Simulation summary

bare WC(0001), ending in W, ordered monolayer of the phosphonic acid C12H27O3P (R-PO(OH)2 → RPO3H* + ½ H2, R = dodecyl), 3.9 × 10¹⁴ molecules/cm², 2 per cell
functional: rev-vdW-DF2
remark: this kind of calculation missed its lab check; such tilts were far too large
mean tilt angle θ of the tails relative to the surface normal: 45.5 °

gas-phase ligand exchange AlF3 + Al(N(CH3)2)3 → Al(N(CH3)2)F2 + Al(N(CH3)2)2F
functional: PBE0-D3(BJ)//ωB97X-D3(BJ)
remark: not checked against measurements
ΔrH(298 K): -25.9 kJ/mol

ceria (CeO2) (Fm-3m), vanadium (V, which isn't a vacancy) on Ce's site, in the growth that favours it most, with chemical potentials relative to the elements of -1.82 eV for V and -4.6 eV for Ce
functional: r2SCAN with HSE06 band edges
remark: not checked against measurements
E_f(q = +2, EF = E_VBM): -1.12 eV
E_f(q = +1, EF = E_VBM): -0.53 eV
E_f(q = -1, EF = E_VBM): 5.21 eV
midgap formation energy: 1.28 eV

AlH₂I* dissociating to AlH₂* + I* on Al/Cu-terminated θ-CuAl₂(101)
functional: harmonic transition-state theory on RPBE//rev-vdW-DF2
remark: the saddle has no imaginary mode on a rigid slab
log₁₀ of the forward rate constant kf (s⁻¹) at 200 °C: 10.7
log₁₀ of the forward rate constant kf (s⁻¹) at 300 °C: 11.1
log₁₀ of the forward rate constant kf (s⁻¹) at 400 °C: 11.4
log10(k_rev/s⁻¹) at 300 °C, per site at unit coverages: 10.4
log10 of the reactive sticking coefficient at 300 °C: 0.0

uncovered (0001) face of cobalt, C atom (bonded to 3 H and Pt; one of 3 alike) of intact adsorbed Pt(MeCp)Me3, adsorbed at a surface density of 1.19 × 10¹⁴ per cm²
functional: r2SCAN ΔSCF on r2SCAN+rVV10 geometries
remark: its lab check passed, but had no case like this; at best metastable, as a reacted form is lower; the hole is probably overscreened in this small cell; a charge-transfer final state, so the main line may lie higher
binding energy of the C 1s photoemission line (zero at the Fermi level, calibrated using one measured line): 284.33 eV

gas-phase dissociative ionization e⁻ + YH(NEtMe)2 → YH(NEtMe) + NEtMe⁺ (rearranged) + 2 e⁻
functional: B2GP-PLYP-D3(BJ)//ωB97X-D3(BJ)
remark: not checked against measurements
thermodynamic threshold energy at 0 K: 8.90 eV

the reaction hfac* + HI* → Hhfac* + I* on Cu(111), Hhfac: hexafluoroacetylacetone (enol), hfac: hexafluoroacetylacetonate
functional: harmonic transition-state theory on RPBE//rev-vdW-DF2
remark: the path may rise further; only an estimate, as no saddle converged
log10 of the forward rate coefficient in s⁻¹ per surface site at 200 °C, for unit coverages of the reactants: 7.3
log10 of the forward rate coefficient in s⁻¹ per surface site at 300 °C, for unit coverages of the reactants: 8.2
log10 of the forward rate coefficient in s⁻¹ per surface site at 400 °C, for unit coverages of the reactants: 8.8
log10(k_rev/s⁻¹) at 300 °C, per site at unit coverages: -5.3

indium zinc oxide (amorphous, 1 In per 5 Zn), O atom (bonded to 1 In and 3 Zn; 2.58 Å from the defect) at an O vacancy holding one H (charge -1; as H on metal; the missing O was bonded to 2 In and 1 Zn; nearest metals In at 1.7 Å, Zn at 1.8 Å, In at 2.6 Å, Zn at 2.8 Å and In at 3.0 Å)
functional: r²SCAN
remark: not checked against measurements; a learned potential made the glass; it may ionize in a larger cell; metals trap two of the electrons, and in HSE06 such forms are almost never as stable as charge +1; without the cell's charged background, about 0.2 eV higher per unit of positive charge; with the core hole its sign may differ
initial-state O 1s core-level binding energy shift relative to the O average in the defect-free film: -0.74 eV
initial-state O 1s core-level shift (CLS) from the same atom's binding energy in the pristine structure: -0.10 eV